Simulation summary

According to DFT (r2SCAN), SnCdCu2S4 (space group No. 25) has a reflectivity at 589 nm of 22.05 %, a 589 nm refractive index of 2.483, an optical constant k at λ = 589 nm of 0.782, a 193 nm refractive index of 2.258 and an optical constant k at λ = 193 nm of 1.511. According to DFT (r2SCAN), Bi2RuKO6 (space group No. 146) ((0001) plane strained biaxially by -1.2%) (remark: doubtful) has a reflectivity at 589 nm of 26.16 %, a 589 nm refractive index of 2.428, an optical constant k at λ = 589 nm of 1.184, a 193 nm refractive index of 1.912 and an optical constant k at λ = 193 nm of 1.619. At the DFT (r2SCAN) level, In3Al2P5 (space group P4/mmm) shows a reflectivity at 589 nm of 45.57 %, a 589 nm refractive index of 3.980, an optical constant k at λ = 589 nm of 2.109, a 193 nm refractive index of 1.041 and an optical constant k at λ = 193 nm of 2.513. According to WC, Ga (space group Pa-3) has a reflectivity at 589 nm of 93.55 %, a 589 nm refractive index of 0.889, an optical constant k at λ = 589 nm of 7.180, a 193 nm refractive index of 0.133 and an optical constant k at λ = 193 nm of 2.164. In experiments on Ga (phase not stated), the refractive index is 1.26 (at 436 nm, solid, melted between cover glasses and recrystallised). According to EV93, Ir6CrV (space group No. 123) has a reflectivity at 589 nm of 67.12 %, a 589 nm refractive index of 4.628, an optical constant k at λ = 589 nm of 4.962, a 193 nm refractive index of 0.998 and an optical constant k at λ = 193 nm of 2.160. According to HSE06+D3(BJ), BiScSb2S3Te3 (space group No. 6) has a reflectivity at 589 nm of 50.41 %, a 589 nm refractive index of 5.341, an optical constant k at λ = 589 nm of 1.695, a 193 nm refractive index of 1.021 and an optical constant k at λ = 193 nm of 1.812. According to mBJ, Sr2LuInTe4 (space group P2/m) (at 3 GPa) has a reflectivity at 589 nm of 30.09 %, a 589 nm refractive index of 3.303, an optical constant k at λ = 589 nm of 0.619, a 193 nm refractive index of 1.284 and an optical constant k at λ = 193 nm of 2.170. According to DFT (PBEsol), SnTiS2Te2 (space group No. 164) has a reflectivity at 589 nm of 45.27 %, a 589 nm refractive index of 3.830, an optical constant k at λ = 589 nm of 2.159, a 193 nm refractive index of 0.928 and an optical constant k at λ = 193 nm of 2.213.